one Ta atom on free-standing monolayer 1T-PtS2 with two S vacancies, one in each face and as close as they can be by rev-vdW-DF2 on r2SCAN+rVV10 geometries (remark: not checked against measurements; may not be converged; the empty opening is metastable; a lower state that displaces an atom of the sheet isn't counted) → energy barrier for passing through the monolayer from its lowest-energy site 1.83 eV
reaction Rh(EtCp)(chd)* → Rh(chd)* + (EtCp)* on Rh(111), chd: 1,3-cyclohexadiene by r2SCAN+rVV10//rev-vdW-DF2 (remark: the same calculation in rev-vdW-DF2 missed its lab check; the path may rise further; only an estimate, as no saddle converged; the slab's lower magnetic state isn't used) → activation energy (Ea) relative to the adsorbed reactant state 0.36 eV, energy of the activated complex relative to the reactant in the gas phase -1.55 eV
an adatom of Au on free-standing monolayer PdS2 (pentagonal) by rev-vdW-DF2 (remark: not checked against measurements) → binding energy of the free neutral atom to the sheet (positive if bound) 1.24 eV
Al(CH2CHCH2)(C2H5)2* → Al(C2H5)2* + CH2CHCH2* on Al/Ni-terminated NiAl(110) by harmonic transition-state theory on optB88-vdW//rev-vdW-DF2 (remark: the same calculation in rev-vdW-DF2 missed its lab check on barriers) → log₁₀ of the forward rate constant kf (s⁻¹) at 200 °C 11.0, log₁₀ of the forward rate constant kf (s⁻¹) at 300 °C 11.4, log₁₀ of the forward rate constant kf (s⁻¹) at 400 °C 11.6, log₁₀(k_−1/s⁻¹), reverse step, per site with θ = 1 for each reacting adsorbate, T = 300 °C 9.0, reactive sticking coefficient at 300 °C (log10) 0.0
Ni(111) with adsorbed Ni(CO)2 by optB88-vdW//rev-vdW-DF2 (remark: the same calculation in rev-vdW-DF2 missed its lab check) → ΔEf [Ni(s), CH4(g), H2O(g), H2(g) reference] 2.53 eV
a 4-atom Ni cluster on α-cristobalite SiO2(101) with 4.9 F per nm², lowest heaped or upright form by r2SCAN+rVV10 → shortest Ni-Ni distance in the cluster 2.22 angstrom, minimum distance to surface O atoms 1.91 angstrom, qB(cluster) 0.66 e, ms of the cluster (Hirshfeld, net) 2.1 μB, E_adh (vs. isolated cluster at its as-adsorbed geometry, positive if bound) 1.62 eV
gallium nitride (GaN), Co_i center, charge +2, spin 3/2, about C3v symmetry, nucleus: Ga with 4 N at 1.90 to 2.02 Å and 1 Co at 2.58 Å, 2.58 Å from the atom with the most spin, mean of 3 alike by HSE06 hybrid DFT (remark: the isotropic part lacks core polarization) → ⁶⁹Ga principal hyperfine coupling constant (smallest in magnitude) -4.07 MHz, gallium-69 hyperfine parameter along the principal axis of second-strongest coupling -5.55 MHz, gallium-69 hyperfine parameter along the principal axis of strongest coupling -6.67 MHz
Ni adatom on free-standing monolayer 2H-MoSe2 by dielectric-dependent range-separated hybrid r2SCAN (remark: such values missed their lab check) → (+/0) defect level above the top of the valence band 0.53 eV, (+/0) defect level below the bottom of the conduction band 1.91 eV, CTL (+1/0) w.r.t. vacuum -5.46 eV
zinc-blende InP [F-43m], interstitial Li by HSE06 hybrid DFT (remark: a lower state may be missing; this method missed its lab check) → most positive stable charge 1 e, lowest stable charge state 0.00 e
3C-SiC, Au_Si center, charge q = 0, 2S = 3, n_def = 1×10²⁰ cm⁻³, T = 300 K, BTE-RTA by r2SCAN + T-matrix and Boltzmann transport (remark: this method missed its lab check; leaves out scattering by the defect's spin or reorientation) → frequency at which the cumulative κL reaches 50% of its total 6.1 THz, phonon mean free path at 50% cumulative thermal conductivity 120 nm
one added water molecule (whole or as two hydroxyls) in amorphous Ga-Zn oxide (Ga:Zn = 1:5), charge 0, as two hydroxyls, with O bonded to Zn at 2.01 Å, Zn at 2.05 Å, Zn at 2.09 Å, and O bonded to Ga at 1.94 Å, Zn at 2.07 Å, Zn at 2.12 Å by r2SCAN meta-GGA (remark: a learned potential made the glass) → highest harmonic wavenumber of the defect with the host atoms frozen 3279 cm^-1, average net Bader charge on that O -1.31 e
neutral Rb atom interacting with a neutral Y atom in vacuum, lowest electronic state found, head-on collision, vs. center-of-mass energy by scalar-relativistic Hartree-Fock (remark: not checked against measurements) → internuclear separation at closest approach for E = 1000 eV 0.637 angstrom, internuclear separation at closest approach for E = 3000 eV 0.4556 angstrom
bare Mo(110), S atom (in C6H5S; bonded to C, and to 3 Mo of the surface) of reacted PhSH (split into C6H5S (on Mo) and H (on Mo)), coverage 0.89 per nm² by RPBE ΔSCF on r2SCAN+rVV10 geometries (remark: not checked against measurements; other products may be lower) → core-level S 2p3/2 binding-energy shift (relative to S bonded to H and C in gaseous PhSH, after adding the adsorbate-free surface's work function) -2.06 eV
ZnO [P63mc], inversion domain boundary of the type IDB* on (10-10), with 10×10²⁰ free holes per cm³ by HSE06 on r2SCAN geometries (remark: not checked against measurements; the cell has little or no gap) → planar fault energy 146 mJ/m²
amorphous oxide with a metal composition of In:Ga:Zn = 2:1:3, In atom (bonded to 5 O; 2.66 Å from the defect) at interstitial H (charge -1; as a hydroxyl; nearest metals Zn at 2.5 Å, Zn at 2.5 Å, Zn at 2.6 Å, In at 2.7 Å and In at 2.7 Å) by r2SCAN meta-GGA (remark: such values missed their lab check, which had only other elements; a learned potential made the glass; metals trap two of the electrons, and in HSE06 such forms are almost never as stable as charge +1; includes a lasting rearrangement of the glass) → QCC C_Q for In-115 -312 MHz, EFG tensor asymmetry 0.37
slab of Si(111) whose top-layer atoms are each capped with one H, etch step (*Si)GeF3 + H2O(g) → *SiH + GeF3(OH)(g) (H2O breaking the last Ge-Si back bond), 1.15 nm² slab model by r2SCAN+rVV10 (remark: its k-points omit Γ, so the gap may be too wide) → lowest unoccupied energy level of the slab relative to vacuum after the reaction step and removal of any gaseous product -3.62 eV
Ba-Mg-Pb compound BaMg2Pb2 [#129], r2SCAN-relaxed structure by DFT (PBEsol) → mean Fermi velocity vF 10.1 ×10⁵ m/s
Cr-substituted wurtzite AlN (41.7% cation-site substitution), zero stress, single Al28Cr20N48 SQS, homogeneous polarization switching via the nonpolar h-BN-like phase by r2SCAN+rVV10 (remark: an electronic state is unsure) → average volume per cation in the transition-state structure 20.63 Å³, c/a (TS) 1.317
aqueous equilibrium [MoO3(OH)]⁻ + C3H4O4 ⇌ [MoO2(C3H2O4)(OH)(H2O)]⁻, ligand, in any protonation state: malonate by PBE0-D3(BJ)/SMD//B3LYP-D4 with 12 explicit outer waters (remark: not checked against measurements, and ωB97M-V/SMD's mean absolute error on binding constants is 1.8 log units) → decadic logarithm of Keq at 25 °C -2.4
atomic O on O-precovered Ir(211) (7.7 O/nm²), lateral cell area: 1.82 nm² by RPBE//rev-vdW-DF2 (remark: the same calculation in rev-vdW-DF2 missed its lab check on clean surfaces) → formation energy w.r.t. H2O(g) + H2(g) 1.52 eV
TaF/Al3Ta(110) (Al-terminated) by r2SCAN+rVV10//rev-vdW-DF2 (remark: the same calculation in rev-vdW-DF2 missed its lab check) → formation energy with Ta(s), HF(g) and H2(g) as reference states -0.22 eV
amorphous oxide with a metal composition of In:Ga:Zn = 3:1:2, O atom (bonded to 2 In and 1 Zn; to 2 In and 2 Zn without the defect; 3.11 Å from the defect) at an O vacancy (charge +2; the missing O was bonded to 3 In and 1 Zn; nearest metals Zn at 1.9 Å, In at 2.3 Å, In at 2.4 Å, In at 2.6 Å and In at 3.4 Å) by HSE06 on r2SCAN geometries (remark: such values missed their lab check; a learned potential made the glass; includes a lasting rearrangement of the glass) → nuclear quadrupole coupling constant C_Q of ¹⁷O 5.35 MHz
organosilicate glass (SiCOH) with CH3/Si = 1 (Si22C22O33H66 model), reaction Si-CH3 + HF → Si-F + CH4 of one molecule with one Si-CH3 bond, site selected as typical, Si–C distance 1.84 Å, first shell of 3 O and 1 C for the attacked Si, 3 H and 1 Si for the leaving C, Si–C–neighbor angles 110°, 111°, 113° by r2SCAN on r2SCAN+rVV10 geometries (remark: barely checked against measurements; the glass is a bond-switching model; probably about 0.2 eV too low, to judge by coupled cluster on molecules) → barrier height ΔE‡ relative to the infinitely separated molecule and glass 1.55 eV, activation energy relative to the molecule's lowest-energy state next to the bond 1.97 eV
the transition state of the gas-phase ligand exchange WF6 + AlCl3 → WClF5 + AlCl2F, singlet path, step 2 of 2 by ωB97X-D3(BJ) → scissile W–F bond distance 2.16 angstrom, W-F Mayer bond order (bond broken by the reaction) 0.40, scissile Al–Cl bond distance 2.53 angstrom, Al-Cl Mayer bond order (bond broken by the reaction) 0.36, r(W–Cl) for the bond made in the reaction 2.37 angstrom, MBO(W–Cl) for the bond formed during the reaction 0.91